Calculated properties

## GaPdRh in I4mm
r²SCAN results
nearest neighbours (Rh–Ga): 2.52 Å
nearest neighbours (Pd–Ga): 2.60 Å

## Ba2Ge2Bi in P4/mbm
r2SCAN+rVV10 results
nearest neighbours (Ge–Ge): 2.50 Å
nearest neighbours (Ge–Bi): 3.25 Å
nearest neighbours (Ba–Ge): 3.42 Å

## MnCr4V3 in P4/mmm
r²SCAN results
nearest neighbours (V–Cr): 2.54 Å
nearest neighbours (Cr–Mn): 2.57 Å

## NpKRb2F8 in I-4m2
r²SCAN results
nearest neighbours (Np–F): 2.19 Å
nearest neighbours (K–F): 2.75 Å
nearest neighbours (Rb–F): 2.78 Å

## SnPuCsTe3 in P21/m
r2SCAN+rVV10 results
nearest neighbours (Sn–Te): 2.84 Å
nearest neighbours (Pu–Te): 3.12 Å
nearest neighbours (Cs–Te): 3.79 Å

## In4ZnAg3Ba2 in P-4m2
r²SCAN results
nearest neighbours (Ag–In): 2.78 Å
nearest neighbours (Zn–In): 2.78 Å
nearest neighbours (Ba–Ag): 3.68 Å

## TiRb2F6 in P63mc
r²SCAN results
nearest neighbours (Ti–F): 1.87 Å
nearest neighbours (Rb–F): 2.94 Å

## Pd12VTe3 in P4/mmm
r²SCAN results
nearest neighbours (Pd–Pd): 2.71 Å
nearest neighbours (V–Pd): 2.71 Å
nearest neighbours (Pd–Te): 2.79 Å